Simulation summary

Formula & Case & Method & Remark & Initial-state ΔBE(Ga 1s) vs. the Ga mean in the defect-free film [eV] & Initial-state Ga 1s core-level binding energy shift relative to the same atom in the defect-free structure [eV] \\
\hline
amorphous gallium zinc oxide with an atomic Ga:Zn ratio of 5:1 & Ga atom (neighbours O at 1.94, 1.94, 1.97 and 2.11 Å; H at 1.55 Å; nearest metal Ga at 2.88 Å; 1.55 Å from the defect) at interstitial H (charge -1; as H on metal; nearest metals Ga at 1.6 Å, Ga at 2.4 Å, Ga at 2.9 Å, Ga at 3.0 Å and Zn at 3.1 Å) & DFT (r2SCAN) & not checked against measurements; a learned potential made the glass; usually not the lowest form at this charge; without the cell's charged background, about 0.2 eV higher per unit of positive charge; with the core hole its sign may differ & -0.08 & -0.63 \\
non-crystalline InGaZnO$_4$ formed by cooling at 270 kelvin per picosecond & Ga atom (neighbours O at 1.82, 1.84, 1.86, 2.02 and 2.24 Å; nearest metal Zn at 2.99 Å; 2.67 Å from the defect) at interstitial H (charge +1; as a hydroxyl; nearest metals Zn at 2.6 Å, Ga at 2.7 Å, In at 2.7 Å, Zn at 2.7 Å and Zn at 2.8 Å) & DFT (r2SCAN) & not checked against measurements; a learned potential made the glass; without the cell's charged background, about 0.2 eV higher per unit of positive charge; with the core hole its sign may differ & 0.30 & 0.44 \\
amorphous indium gallium zinc oxide with an atomic ratio of In:Ga:Zn = 4:2:3 & Ga atom (neighbours O at 1.84, 1.87, 1.93 and 2.15 Å; H at 1.73 Å; nearest metal Ga at 3.10 Å; 1.73 Å from the defect) at an O vacancy holding one H (charge +1; as H on metal; the missing O was bonded to 2 In and 1 Ga; nearest metals Ga at 1.7 Å, In at 2.2 Å, In at 2.3 Å, Zn at 2.7 Å and Zn at 3.5 Å) & DFT (r2SCAN) & not checked against measurements; a learned potential made the glass; without the cell's charged background, about 0.2 eV higher per unit of positive charge; with the core hole its sign may differ & 0.41 & 0.42 \\
amorphous indium gallium zinc oxide with an atomic ratio of In:Ga:Zn = 2:2:1 & Ga atom (bonded to 4 O; 3.49 Å from the defect) at interstitial H (charge -1; as a hydroxyl; nearest metals Zn at 2.3 Å, Ga at 2.4 Å, Ga at 2.4 Å, In at 2.8 Å and In at 2.9 Å) & DFT (r2SCAN) & not checked against measurements; a learned potential made the glass; it may ionize in a larger cell; metals trap two of the electrons, and in HSE06 such forms are almost never as stable as charge +1; without the cell's charged background, about 0.2 eV higher per unit of positive charge; with the core hole its sign may differ & -0.14 & -0.21 \\
amorphous indium gallium oxide with an atomic In:Ga ratio of 1:1 & Ga atom (neighbours O at 1.84, 1.84 and 1.89 Å; H at 1.66 Å; nearest metal Ga at 3.12 Å; 1.66 Å from the defect) at an O vacancy holding one H (charge -1; as H on metal; the missing O was bonded to 1 In and 2 Ga; nearest metals Ga at 1.9 Å, Ga at 2.1 Å, In at 2.2 Å, In at 3.5 Å and Ga at 3.7 Å) & DFT (r2SCAN) & not checked against measurements; a learned potential made the glass; metals trap two of the electrons, and in HSE06 such forms are almost never as stable as charge +1; without the cell's charged background, about 0.2 eV higher per unit of positive charge; with the core hole its sign may differ & 0.33 & 0.30 \\
amorphous In-Ga-Zn oxide (In:Ga:Zn = 2:1:1) & Ga atom (bonded to 4 O; 3.69 Å from the defect) at interstitial H (charge -1; as H on metal; nearest metals Ga at 1.7 Å, Ga at 1.7 Å, Ga at 2.8 Å, Ga at 3.1 Å and Zn at 3.3 Å) & DFT (r2SCAN) & not checked against measurements; a learned potential made the glass; usually not the lowest form at this charge; without the cell's charged background, about 0.2 eV higher per unit of positive charge; with the core hole its sign may differ & 0.05 & 0.15 \\
amorphous Ga2O3 & Ga atom (bonded to 5 O; 3.22 Å from the defect) at an O vacancy holding two H (charge +2; as one H on metal and a hydroxyl; the missing O was bonded to 3 Ga; nearest metals Ga at 1.8 Å, Ga at 1.9 Å, Ga at 2.2 Å, Ga at 2.8 Å and Ga at 2.9 Å) & DFT (r2SCAN) & not checked against measurements; a learned potential made the glass; without the cell's charged background, about 0.2 eV higher per unit of positive charge; with the core hole its sign may differ & 0.47 & 0.27 \\
amorphous indium gallium zinc oxide with an atomic ratio of In:Ga:Zn = 1:3:2 & Ga atom (bonded to 5 O; 3.80 Å from the defect) at an O vacancy holding two H (charge +2; as one H on metal and a hydroxyl; the missing O was bonded to 1 Ga and 3 Zn; nearest metals Ga at 1.7 Å, Zn at 2.1 Å, Zn at 2.2 Å, Zn at 2.7 Å and Ga at 3.0 Å) & DFT (r2SCAN) & not checked against measurements; a learned potential made the glass; includes a lasting rearrangement of the glass; without the cell's charged background, about 0.2 eV higher per unit of positive charge; with the core hole its sign may differ & 0.15 & 0.19 \\
amorphous gallium zinc oxide with an atomic Ga:Zn ratio of 2:1 & Ga atom (bonded to 4 O; 3.41 Å from the defect) at an O vacancy (charge 0; the missing O was bonded to 1 Ga and 2 Zn; nearest metals Zn at 1.3 Å, Ga at 1.8 Å, Zn at 2.8 Å, Ga at 3.0 Å and Zn at 3.1 Å) & DFT (r2SCAN) & not checked against measurements; a learned potential made the glass; includes a lasting rearrangement of the glass; with the core hole its sign may differ & 0.69 & 0.01 \\
amorphous indium gallium zinc oxide with an atomic ratio of In:Ga:Zn = 2:1:2 & Ga atom (with a share of the trapped electrons; neighbours O at 1.86, 1.89 and 1.94 Å; nearest metal In at 2.69 Å; 1.48 Å from the defect) at an O vacancy holding one H (charge -1; as H on metal; the missing O was bonded to 1 In, 1 Ga and 2 Zn; nearest metals Ga at 1.5 Å, In at 1.9 Å, Zn at 2.2 Å, In at 3.0 Å and In at 3.6 Å) & DFT (r2SCAN) & not checked against measurements; a learned potential made the glass; metals trap two of the electrons, and in HSE06 such forms are almost never as stable as charge +1; without the cell's charged background, about 0.2 eV higher per unit of positive charge; with the core hole its sign may differ & 0.13 & 0.01 \\
amorphous gallium zinc oxide with an atomic Ga:Zn ratio of 1:1 & Ga atom (bonded to 4 O; 2.84 Å from the defect) at interstitial H (charge -1; as a hydroxyl; nearest metals Ga at 2.4 Å, Zn at 2.4 Å, Ga at 2.7 Å, Ga at 2.8 Å and Ga at 2.8 Å) & DFT (r2SCAN) & not checked against measurements; a learned potential made the glass; metals trap two of the electrons, and in HSE06 such forms are almost never as stable as charge +1; includes a lasting rearrangement of the glass; without the cell's charged background, about 0.2 eV higher per unit of positive charge; with the core hole its sign may differ & 0.14 & 0.10 \\
amorphous indium gallium oxide with an atomic In:Ga ratio of 1:5 & Ga atom (bonded to 4 O; 3.03 Å from the defect) at interstitial H (charge -1; as H on metal; nearest metals Ga at 1.5 Å, Ga at 2.5 Å, In at 2.5 Å, Ga at 3.0 Å and Ga at 3.2 Å) & DFT (r2SCAN) & not checked against measurements; a learned potential made the glass; usually not the lowest form at this charge; includes a lasting rearrangement of the glass; without the cell's charged background, about 0.2 eV higher per unit of positive charge; with the core hole its sign may differ & 0.36 & 0.11 \\
amorphous gallium zinc oxide with an atomic Ga:Zn ratio of 1:2 & Ga atom (bonded to 4 O; to 5 O without the defect; 2.59 Å from the defect) at interstitial H (charge -1; as a hydroxyl; nearest metals Zn at 2.3 Å, Zn at 2.4 Å, Ga at 2.6 Å, Ga at 2.6 Å and Ga at 2.9 Å) & DFT (r2SCAN) & not checked against measurements; a learned potential made the glass; metals trap two of the electrons, and in HSE06 such forms are almost never as stable as charge +1; without the cell's charged background, about 0.2 eV higher per unit of positive charge; with the core hole its sign may differ & 0.10 & -0.36 \\
amorphous In-Ga oxide (In:Ga = 3:1) & Ga atom (bonded to 4 O; 2.75 Å from the defect) at interstitial H (charge -1; as H on metal; nearest metals In at 1.9 Å, In at 2.0 Å, Ga at 2.8 Å, Ga at 3.2 Å and In at 3.4 Å) & DFT (r2SCAN) & not checked against measurements; a learned potential made the glass; usually not the lowest form at this charge; without the cell's charged background, about 0.2 eV higher per unit of positive charge; with the core hole its sign may differ & -0.03 & -0.06 \\
amorphous In-Ga-Zn oxide (In:Ga:Zn = 3:1:2) & Ga atom (bonded to 4 O; to 5 O without the defect; 3.07 Å from the defect) at an O vacancy holding two H (charge 0; as two H on metals; the missing O was bonded to 2 In and 1 Ga; nearest metals In at 1.8 Å, Ga at 2.1 Å, In at 2.4 Å, Ga at 3.1 Å and Zn at 3.4 Å) & DFT (r2SCAN) & not checked against measurements; a learned potential made the glass; includes a lasting rearrangement of the glass; with the core hole its sign may differ & 0.41 & 0.10 \\
amorphous indium gallium zinc oxide with an atomic ratio of In:Ga:Zn = 1:4:1 & Ga atom (bonded to 5 O; 3.64 Å from the defect) at interstitial H (charge -1; as H on metal; nearest metals Zn at 1.6 Å, Ga at 1.8 Å, Ga at 2.7 Å, Ga at 3.4 Å and Ga at 3.4 Å) & DFT (r2SCAN) & not checked against measurements; a learned potential made the glass; usually not the lowest form at this charge; without the cell's charged background, about 0.2 eV higher per unit of positive charge; with the core hole its sign may differ & 0.14 & -0.10 \\
amorphous indium gallium zinc oxide with an atomic ratio of In:Ga:Zn = 2:3:1 & Ga atom (bonded to 4 O; 3.52 Å from the defect) at an O vacancy holding two H (charge +2; as one H on metal and a hydroxyl; the missing O was bonded to 1 In and 2 Ga; nearest metals Ga at 2.0 Å, In at 2.0 Å, Ga at 2.5 Å, Zn at 3.5 Å and Ga at 3.5 Å) & DFT (r2SCAN) & not checked against measurements; a learned potential made the glass; without the cell's charged background, about 0.2 eV higher per unit of positive charge; with the core hole its sign may differ & -0.17 & 0.07 \\
amorphous indium gallium zinc oxide with an atomic ratio of In:Ga:Zn = 4:1:1 & Ga atom (bonded to 5 O; 3.02 Å from the defect) at an O vacancy holding one H (charge -1; as H on metal; the missing O was bonded to 3 In and 1 Ga; nearest metals In at 1.6 Å, In at 1.7 Å, In at 2.5 Å, In at 3.3 Å and In at 3.4 Å) & DFT (r2SCAN) & not checked against measurements; a learned potential made the glass; it may ionize in a larger cell; metals trap two of the electrons, and in HSE06 such forms are almost never as stable as charge +1; without the cell's charged background, about 0.2 eV higher per unit of positive charge; with the core hole its sign may differ & 0.27 & 0.02 \\
amorphous indium gallium oxide with an atomic In:Ga ratio of 2:1 & Ga atom (bonded to 5 O; 2.38 Å from the defect) at interstitial H (charge +1; as a hydroxyl; nearest metals Ga at 2.4 Å, In at 2.7 Å, Ga at 2.8 Å, Ga at 3.0 Å and In at 3.2 Å) & DFT (r2SCAN) & not checked against measurements; a learned potential made the glass; without the cell's charged background, about 0.2 eV higher per unit of positive charge; with the core hole its sign may differ & -0.04 & 0.10 \\
amorphous In-Ga-Zn oxide (In:Ga:Zn = 1:3:6) & Ga atom (bonded to 4 O; 3.89 Å from the defect) at interstitial H (charge -1; as H on metal; nearest metals Zn at 1.6 Å, Zn at 1.7 Å, Ga at 2.3 Å, Zn at 2.9 Å and Zn at 3.0 Å) & DFT (r2SCAN) & not checked against measurements; a learned potential made the glass; usually not the lowest form at this charge; without the cell's charged background, about 0.2 eV higher per unit of positive charge; with the core hole its sign may differ & -0.12 & 0.10 \\
amorphous In-Ga-Zn oxide (In:Ga:Zn = 1:1:4) & Ga atom (bonded to 4 O; 3.49 Å from the defect) at an O vacancy holding one H (charge -1; as H on metal; the missing O was bonded to 1 In and 3 Zn; nearest metals Zn at 1.6 Å, Zn at 1.8 Å, In at 2.0 Å, Zn at 2.1 Å and Zn at 3.5 Å) & DFT (r2SCAN) & not checked against measurements; a learned potential made the glass; it may ionize in a larger cell; metals trap two of the electrons, and in HSE06 such forms are almost never as stable as charge +1; without the cell's charged background, about 0.2 eV higher per unit of positive charge; with the core hole its sign may differ & 0.15 & -0.05 \\